DFT results

Q: What does ωB97M(2)//PBE0-D3(BJ) give for the gas-phase reaction CH2CHCHCCCH2 → CH2CHCCCCH2 + H?
A: The ΔHr(T = 298 K) is 372.7 kJ mol⁻¹.

Task: estimate the PBE0-D3(BJ)//ωB97X-D3(BJ) result for the Al(CH₂)(CH₃)Cl + H₂O abstraction channel of the gas-phase Al(CH₃)₂Cl + OH reaction.
Answer: ΔHr(T = 298 K) -75.7 kJ mol⁻¹

Q: What does ωB97M-V//ωB97X-D3(BJ) give for the gas-phase abstraction Ru(CH2CHCHCH2)(PhEt) + CH3 → Ru(cyclo[C(CH2CH2)CHCHCHCHCH])(CH2CHCHCH2) + CH4 (PhEt: ethylbenzene) (remark: this method missed its lab check on transition metals' reaction enthalpies)?
A: The ΔHr(T = 298 K) is -16.6 kJ mol⁻¹, the ΔG_rxn (100 °C, 1 bar) is -15.3 kJ mol⁻¹, the ΔG_rxn (200 °C, 1 bar) is -15.1 kJ mol⁻¹, the ΔG_rxn (300 °C, 1 bar) is -15.0 kJ mol⁻¹ and the ΔG_rxn (400 °C, 1 bar) is -14.8 kJ mol⁻¹.

Task: estimate the PBE0-D3(BJ)//ωB97X-D3(BJ) result for the gas-phase protolysis GeH4 + HCOOH → GeH3OCHO + H2.
Answer: ΔHr(T = 298 K) -17.8 kJ mol⁻¹

Task: estimate the rev-vdW-DF2//PBE0-D3(BJ) result for the gas-phase reaction AlHF2 → AlF + HF (remark: the same calculation in ωB97M-V missed its lab check).
Answer: ΔHr(T = 298 K) 222.2 kJ mol⁻¹

Q: What does ωB97M-V//PBE0-D3(BJ) give for the gas-phase reaction Hf(NMe2)4 + H2S → Hf(NMe2)3(SH) + HNMe2 (remark: not checked against measurements)?
A: The 298 K reaction enthalpy is -40.3 kJ mol⁻¹, the reaction Gibbs energy, ΔrG, at T = 298 K and p = 1 bar is -46 kJ mol⁻¹, the reaction Gibbs energy, ΔrG, at T = 500 K and p = 1 bar is -51 kJ mol⁻¹ and the reaction Gibbs energy, ΔrG, at T = 700 K and p = 1 bar is -56 kJ mol⁻¹.

Task: estimate the PBE0-D3(BJ)//ωB97X-D3(BJ) result for the gas-phase formation of Mo(HCOO)F₅ and HF from MoF₆ and HCOOH by protonolysis (remark: the same calculation in ωB97M-V missed its lab check on transition metals' reaction enthalpies).
Answer: ΔHr(T = 298 K) 37.0 kJ mol⁻¹

Task: estimate the PBE0-D3(BJ) result for the gas-phase reaction Rh(allyl)3 + H2 → Rh(allyl)2H + propene (remark: not checked against measurements).
Answer: 298 K reaction enthalpy 8.6 kJ mol⁻¹ and entropy change of the reaction at 298 K and 1 bar 74 J/(mol K)

Q: What does ωB97M-V//PBE0-D3(BJ) give for the gas-phase reaction TiCl3(NHtBu) → TiCl3(NH2) + Me2C=CH2 (remark: not checked against measurements)?
A: The 298 K reaction enthalpy is 81.2 kJ mol⁻¹, the reaction Gibbs energy, ΔrG, at T = 298 K and p = 1 bar is 24 kJ mol⁻¹, the reaction Gibbs energy, ΔrG, at T = 500 K and p = 1 bar is -17 kJ mol⁻¹ and the reaction Gibbs energy, ΔrG, at T = 700 K and p = 1 bar is -58 kJ mol⁻¹.

Q: What does CCSD(T)//PBE0-D3(BJ) give for the gas-phase reaction Rh(EtCp)(chd) + NH3 → Rh(NH2)(chd) + EtCpH (chd: 1,3-cyclohexadiene) (remark: not checked against measurements)?
A: The 298 K reaction enthalpy is 211.7 kJ mol⁻¹.

Task: estimate the CCSD(T)//PBE0-D3(BJ) result for the gas-phase reaction BMe2(NHiPr) → BHMe2 + HN=CMe2 (remark: not checked against measurements).
Answer: 298 K reaction enthalpy 215.6 kJ mol⁻¹

Q: What does CCSD(T)//ωB97X-D3(BJ) give for the gas-phase ligand-exchange reaction IrF₆ + BH₃ → IrHF₅ + BH₂F (remark: not checked against measurements; strong spin-orbit coupling is left out)?
A: The ΔHr(T = 298 K) is -168.3 kJ mol⁻¹.

Q: What does CCSD(T)//ωB97X-D3(BJ) give for the bimolecular gas-phase insertion step SiCl₂ + ZnCl₂ → Zn(SiCl₃)Cl?
A: The ΔHr(T = 298 K) is -137.4 kJ mol⁻¹.

Q: What does CCSD(T)//PBE0-D3(BJ) give for the gas-phase reaction Al(CH2CHCH2)(CH3)2 → AlH(CH3)2 + CH2CCH2 (remark: the same calculation in ωB97M-V missed its lab check)?
A: The ΔHr(T = 298 K) is 168.9 kJ mol⁻¹.

Q: What does PBE0-D3(BJ)//ωB97X-D3(BJ) give for the gas-phase reaction MoO2Br2 + SiCl(OSiH3)3 → MoO(OSi(OSiH3)3)Br2Cl (second reactant: a molecular model of a chloride; surface modeled: silica) (remark: not checked against measurements; the new group bends back onto the metal, which a surface may not allow)?
A: The ΔHr(T = 298 K) is -44.7 kJ mol⁻¹.

Q: What does PBE0-D3(BJ) give for the gas-phase reaction WMe6 + NH3 → WMe5(NH2) + CH4 (remark: not checked against measurements)?
A: The 298 K reaction enthalpy is -87.6 kJ mol⁻¹ and the entropy change of the reaction at 298 K and 1 bar is 3 J/(mol K).

Task: estimate the ωB97M-V//PBE0-D3(BJ) result for the gas-phase reaction TeEt2 → TeHEt + C2H4 (remark: not checked against measurements).
Answer: 298 K reaction enthalpy 97.4 kJ mol⁻¹, reaction Gibbs energy, ΔrG, at T = 298 K and p = 1 bar 48 kJ mol⁻¹, reaction Gibbs energy, ΔrG, at T = 500 K and p = 1 bar 14 kJ mol⁻¹ and reaction Gibbs energy, ΔrG, at T = 700 K and p = 1 bar -21 kJ mol⁻¹

Q: What does PBE0-D3(BJ)//ωB97X-D3(BJ) give for the gas-phase ligand-exchange reaction MoO₂Br₂ + BH₃ → MoH(O)₂Br + BH₂Br (remark: not checked against measurements)?
A: The ΔHr(T = 298 K) is 44.3 kJ mol⁻¹.

Q: What does ωB97M-V//ωB97X-D3(BJ) give for the gas-phase protolysis Mo(N(CH3)2)4 + HCl → Mo(N(CH3)2)3Cl + HN(CH3)2 (remark: this method missed its lab check on transition metals' reaction enthalpies)?
A: The ΔHr(T = 298 K) is -65.1 kJ mol⁻¹, the ΔG_rxn (100 °C, 1 bar) is -81.6 kJ mol⁻¹, the ΔG_rxn (200 °C, 1 bar) is -86.1 kJ mol⁻¹, the ΔG_rxn (300 °C, 1 bar) is -90.5 kJ mol⁻¹ and the ΔG_rxn (400 °C, 1 bar) is -94.8 kJ mol⁻¹.

Q: What does CCSD(T)//ωB97X-D3(BJ) give for the gas-phase reaction H2O + Si(CH3)(OSiH3)3 → CH4 + Si(OH)(OSiH3)3 (second reactant: a molecular model of a methyl; surface modeled: a low-k organosilicate) (remark: not checked against measurements)?
A: The ΔHr(T = 298 K) is -108.9 kJ mol⁻¹.

Q: What does PBE0-D3(BJ) give for the gas-phase reaction P(NEt2)3 + NH3 → P(NH2)(NEt2)2 + HNEt2 (remark: not checked against measurements)?
A: The 298 K reaction enthalpy is 4.5 kJ mol⁻¹ and the entropy change of the reaction at 298 K and 1 bar is 42 J/(mol K).

Task: estimate the ωB97M-V//PBE0-D3(BJ) result for the gas-phase reaction InCl2(NHEt) → InHCl2 + HN=CHMe (remark: not checked against measurements).
Answer: 298 K reaction enthalpy 86.4 kJ mol⁻¹, reaction Gibbs energy, ΔrG, at T = 298 K and p = 1 bar 39 kJ mol⁻¹, reaction Gibbs energy, ΔrG, at T = 500 K and p = 1 bar 4 kJ mol⁻¹ and reaction Gibbs energy, ΔrG, at T = 700 K and p = 1 bar -32 kJ mol⁻¹

Task: estimate the r2SCAN-D4//ωB97X-D3(BJ) result for the gas-phase ligand-exchange reaction SiCl₄ + Zn(C₂H₅)₂ → SiCl₃CH₂CH₃ + Zn(C₂H₅)Cl (remark: not checked against measurements).
Answer: ΔHr(T = 298 K) -101.5 kJ mol⁻¹

Q: What does r2SCAN-D4//ωB97X-D3(BJ) give for the gas-phase ligand exchange Ta(CH3)3Cl2 + Si2H6 → TaH(CH3)2Cl2 + CH3SiH2SiH3 (remark: not checked against measurements)?
A: The ΔHr(T = 298 K) is -1.2 kJ mol⁻¹.

Q: What does PBE0-D3(BJ) give for the gas-phase reaction TiCl4 → TiCl3 + Cl?
A: The ΔHr(T = 298 K) is 369.1 kJ mol⁻¹ and the ΔrS(298 K, 1 bar) is 148 J/(mol K).

Q: What does ωB97M(2)//PBE0-D3(BJ) give for the gas-phase reaction SiMe3(OiPr) → SiHMe3 + Me2CO (remark: not checked against measurements)?
A: The 298 K reaction enthalpy is 153.6 kJ mol⁻¹.

Q: What does CCSD(T)//ωB97X-D3(BJ) give for the reaction of MoO₂Br₂ with Si₂H₆ to form MoO₂(SiH₃)Br and SiH₃Br in the gas phase (remark: not checked against measurements; a species has a lower, rearranged form)?
A: The ΔHr(T = 298 K) is 31.1 kJ mol⁻¹.

Task: estimate the CCSD(T)//PBE0-D3(BJ) result for the gas-phase reaction TaI3 → TaI2 + I (remark: not checked against measurements; a ground state's spin is unsure).
Answer: ΔHr(T = 298 K) 317.7 kJ mol⁻¹

Q: What does ωB97M-V//PBE0-D3(BJ) give for the gas-phase reaction Zr(NEt2)(OMe)3 → Zr(NHEt)(OMe)3 + C2H4 (remark: not checked against measurements)?
A: The 298 K reaction enthalpy is 78.1 kJ mol⁻¹, the reaction Gibbs energy, ΔrG, at T = 298 K and p = 1 bar is 29 kJ mol⁻¹, the reaction Gibbs energy, ΔrG, at T = 500 K and p = 1 bar is -5 kJ mol⁻¹ and the reaction Gibbs energy, ΔrG, at T = 700 K and p = 1 bar is -39 kJ mol⁻¹.

Q: What does r2SCAN-D4//ωB97X-D3(BJ) give for the gas-phase abstraction SiH(N(CH3)2)3 + H → Si(N(CH3)2)3 + H2?
A: The ΔHr(T = 298 K) is -56.0 kJ mol⁻¹.

Task: estimate the r2SCAN-D4//PBE0-D3(BJ) result for the gas-phase reaction TaH3Cp2 → TaHCp2 + H2 (remark: not checked against measurements).
Answer: ΔHr(T = 298 K) 127.3 kJ mol⁻¹

Q: What does PW6B95-D3(BJ)//ωB97X-D3(BJ) give for the gas-phase abstraction Rh(cod)Cp + OH → Rh(cyclo[CH2CH2CHCHCH2CHCHCH])Cp + H2O (cod: 1,5-cyclooctadiene) (remark: the same calculation in ωB97M-V missed its lab check on transition metals' reaction enthalpies)?
A: The ΔHr(T = 298 K) is -126.5 kJ mol⁻¹.